amorphous InGaO_x (In/Ga = 1/5), O atom (bonded to 3 Ga at 1.84 to 1.88 Å), pristine, quenched model 5 by r2SCAN with semicore states (remark: such values missed their lab check; a learned potential made the glass) -> quadrupole coupling C_Q of ¹⁷O 4.73 MHz
the aqueous cleavage of the Si-Si bond of SiF3-SiH2BH3⁻ (a cluster model of boron-doped silicon) by OH⁻, 3 further explicit waters, etchant at 1 mol/L, associative path by r2SCAN-D4/SMD//B3LYP-D4 (remark: this method missed its lab check; no saddle was found, so a constrained structure stands in for it; continuum solvation is poor at so high a charge) -> Gibbs energy of the first transition state relative to the separated reactants (Si-O forms and H transfer, 25 °C) 36.8 kJ/mol
bulk SnF4 crystal (I4/mmm), etch reaction SnF4(s) + THF(g) → SnF4(THF)(g) by HSE06-D3(BJ)//r2SCAN+rVV10 (remark: only r2SCAN+rVV10 has a lab check's verdict) -> overall reaction energy per atom removed 0.74 eV
amorphous Ga-Zn oxide (Ga:Zn = 1:1), O atom (bonded to 1 Ga and 2 Zn; 3.26 Å from the defect) at an O vacancy holding one H (charge -1; as H on metal; the missing O was bonded to 1 Ga and 3 Zn; nearest metals Zn at 1.7 Å, Ga at 1.7 Å, Zn at 1.8 Å, Zn at 2.1 Å and Zn at 3.7 Å) by LAK on r2SCAN geometries (remark: such values missed their lab check; a learned potential made the glass; it may ionize in a larger cell; metals trap two of the electrons) -> quadrupole coupling C_Q of ¹⁷O 2.17 MHz
zirconium nitride (ZrN) (Fm-3m, cubic), unsupported (100) film with a thickness of 2.29 nm, made, 10-monolayer film, J ∥ [001], 300 K by RPBE on rescaled r2SCAN geometries (remark: not checked against measurements) -> ballistic conductance per width 28.5 G₀/nm, ballistic conductance per cross-sectional area 0.958 ×10¹⁵ S/m², ratio to the bulk's ballistic conductance per area 0.930, ratio to the bulk's conductivity (at the same constant relaxation time) 0.839
cubic rocksalt (B1) ZnO doped with yttrium on 8.33% of the cation sites, charge-balanced by vacancies on 4.17% of the cation sites, σ = 0, single SQS configuration, Zn42Y4O48 by LDA (remark: not checked against measurements) -> lattice constant a 4.265 Å
gas-phase reaction Cu[MeC(NMe)2] + Cl → Cu(CH3NC(CH2)NCH3) + HCl, Me-amd: N,N'-dimethylacetamidinate by CCSD(T)//ωB97X-D3(BJ) (remark: the same calculation in ωB97M-V missed its lab check on transition metals' reaction enthalpies) -> reaction enthalpy at 298 K -24.6 kJ/mol
amorphous HfO2 with 6.7 OH per nm², Cl atom (in Cl5W; bonded to W; Cl-W 2.34 Å) of reacted WCl6 (split into Cl5W (on Hf and O) and Cl (on Hf)), coverage 0.84 per nm² by r2SCAN on r2SCAN+rVV10 geometries (remark: one small patch, and a learned potential made the glass; other products may be lower; less sure, as electrons probably drifted into a level that the hole pulls down) -> Bader charge of Cl (with the core hole, counting its charge) 0.09 e, adsorbate's gain of Bader electrons with the core hole (which overstates the charge transfer) 0.24
hexagonal molybdenum disilicide, interstitial Pt by HSE06 (remark: this charge state isn't settled) -> distance from the Pt atom to its nearest neighbour, Si (charge 0) 2.16 Å, distance from the Pt atom to its nearest neighbour, Si (charge -2) 2.17 Å
(10-10) face of beta-Si3N4 bearing 4.5 NH2 and 4.5 NH species per square nanometre, Zr atom (bonded to 4 Cl, and to 2 N of the surface) of intact adsorbed ZrCl4, coverage = 0.76/nm2 by PBEsol ΔSCF on r2SCAN+rVV10 geometries (remark: its lab check passed, but had no case like this; its calibration, in a metal, may not carry over; less sure for a transition metal in a compound) -> core-level Zr 3d5/2 binding energy (from the vacuum level of the adsorbate-free surface, calibrated to one measured line) 185.82 eV
zinc-blende AlAs (F-43m), interstitial H, net spin 1 μB at charge 0 and 0 μB at charge -1 by HSE06 (remark: one charge is never the lowest (negative U); such values missed their lab check) -> effective phonon energy (charge 0, along the 0/-1 configuration coordinate) 21 meV, relaxation energy (charge -1, from the geometry of charge 0) 0.92 eV, Huang Rhys factor (charge -1, from the geometry of charge 0) 38, effective phonon energy (charge -1, along the 0/-1 configuration coordinate) 24 meV, emission width at 0 K (electron capture at charge 0) 0.34 eV
amorphous InZnO_x (In/Zn = 1/2), O atom (neighbours Zn at 1.99 Å (which has 4 O), Zn at 2.01 Å (4 O), Zn at 2.05 Å (4 O), In at 2.17 Å (5 O); 2.59 Å from the defect) at an O vacancy (charge +2; the missing O was bonded to 1 In and 3 Zn; nearest metals Zn at 1.9 Å, Zn at 2.3 Å, In at 2.3 Å, Zn at 2.6 Å and Zn at 2.9 Å) by HSE06 on r2SCAN geometries (remark: such values missed their lab check; a learned potential made the glass) -> quadrupole coupling C_Q of ¹⁷O -2.47 MHz, field-gradient asymmetry η 0.83
single bismuth adatom at the B-type step edge, with its triangular microfacet, on titanium (0001) by transition-state theory on RPBE with PBEsol's prefactor (remark: the same calculation in r2SCAN+rVV10 missed its lab check on barriers) -> rate per path of descending the step by a hop (25 °C) 0.11 s⁻¹, rate per path of descending the step by a hop (100 °C) 43 s⁻¹, rate per path of descending the step by a hop (250 °C) 38000 s⁻¹, rate per path of descending the step by a hop (400 °C) 1.6e+06 s⁻¹
amorphous InGaO_x (In/Ga = 2/1), O atom (bonded to 3 In at 2.06 to 2.13 Å), pristine, quenched model 3 by r2SCAN with semicore states (remark: such values missed their lab check; a learned potential made the glass) -> quadrupole coupling C_Q of ¹⁷O 4.82 MHz
α-cristobalite SiO2(101) with 4.9 single silanols per nm², band of the Si-O stretch of O bonded to Hf and Si (mixed with the C-C stretch of CH3 bonded to C; one mode per cell) at the reacting site after the step O-H* + Hf(NEt2)4 → O-Hf(NEt2)3* + HNEt2, 1.6 nm² cell by rev-vdW-DF2 (remark: the product may have lower forms) -> mean length of the stretching bonds 1.604 Å
zincblende gallium phosphide, Mn incorporated on the Ga sublattice by r2SCAN -> Bader charge of the Mn atom (defect charge 0) 1.00 e, Bader charge of the Mn atom (defect charge -1) 0.99 e
Sr/Ta co-substituted Pca2₁ Hf0.5Zr0.5O2 (Sr on 3.12% of cation sites, Ta on 6.25% of cation sites), zero external stress, one special quasi-random Zr15Hf14Ta2SrO64 cell, domain-wall-free switching with interchange of the spacer and polar layers by r2SCAN+rVV10 (remark: not checked against measurements) -> switching barrier 55.7 meV per formula unit, energy of the reversed state relative to the start, with the dopants left in place 0.4 meV per formula unit, spontaneous polarization (half the charge switched along c) 53.8 μC/cm²
adsorbate-free (111) surface of CoSi2 with Si/Co/Si as its top three atomic layers, surface Si atom (bonded to 3 Co and Si, and to Co of the adsorbate; 0.1 Å above the adsorbate-free surface's top heavy atom) beside intact adsorbed Co2(CO)8, coverage = 0.91/nm2 by RPBE ΔSCF on r2SCAN+rVV10 geometries (remark: its lab check passed, but had no case like this; at best metastable, as a reacted form is lower) -> core-level Si 2p3/2 binding energy (from the Fermi level, calibrated to one measured line) 99.34 eV, core-level Si 2p3/2 binding-energy shift (relative to the substrate's own line) -0.16 eV
1T-HfS2 (P-3m1), C on Hf's site by DD-RSH-CAM -> distance from the C atom to its nearest neighbour, S (charge -2) 1.79 Å, displacement of the C atom from the lattice site (charge -2) 1.53 Å
Zn_Hf point defect close to the interface of amorphous HfO2 on amorphous In3GaZn2O8, 2.0 Å from interface 1 in a-HfO2, coordinated by 8 O by HISS (remark: one site in one model; includes a wider rearrangement of the stack; involves a charge at which the stack's own anions bond to each other; not converged with the cell's size; the same calculation in HSE06 missed its lab check) -> effective correlation energy U (charge +1) -1.25 eV, effective correlation energy U (charge 0) 1.12 eV, effective correlation energy U (charge -1) -0.40 eV
single In adatom on 4H-SiC(0001), with one H on each top Si atom by r2SCAN+rVV10 (remark: may depend on the cell and k-mesh) -> distance to the nearest H atom (at the easiest hop's saddle) 2.43 Å, height above the clean surface's outermost atom (at the easiest hop's saddle) 2.08 Å, Bader charge (at the easiest hop's saddle) 0.21 e, magnitude of its Hirshfeld spin moment (at the easiest hop's saddle) 0.65 μB
amorphous In-Ga-Zn-O (In:Ga:Zn = 1:3:2), O atom (bonded to 1 Ga and 2 Zn; 2.89 Å from the defect) at interstitial H (charge +1; as a hydroxyl; nearest metals Zn at 2.3 Å, Ga at 2.3 Å, Zn at 2.8 Å, Ga at 2.9 Å and Ga at 3.0 Å) by r2SCAN (remark: such values missed their lab check; a learned potential made the glass; includes a lasting rearrangement of the glass) -> quadrupole coupling C_Q of ¹⁷O -2.71 MHz, field-gradient asymmetry η 0.17
amorphous SiO2 network averaging 1/6 OH group per Si atom (model stoichiometry Si36O75H6), reaction Si-O + CH3OH → Si-OCH3 + H-O of one molecule with one Si-O bond, typical-bond average, N = 3 by PBE0-D3(BJ) on r2SCAN+rVV10 geometries (remark: the same calculation in r2SCAN+rVV10 missed its lab check on reaction energies; the glass is a bond-switching model; at some sites it includes a lasting rearrangement of the glass) -> reaction energy (from the free gas and the empty glass, negative if favourable) 0.75 eV
amorphous In-Ga-Zn-O (In:Ga:Zn = 2:1:3), O atom (bonded to 2 In and 2 Zn; 3.93 Å from the defect) at interstitial H (charge +1; as a hydroxyl; nearest metals Zn at 2.4 Å, In at 2.7 Å, In at 2.7 Å, Zn at 2.9 Å and Zn at 3.0 Å) by HSE06 on r2SCAN geometries (remark: such values missed their lab check; a learned potential made the glass) -> quadrupole coupling C_Q of ¹⁷O -1.98 MHz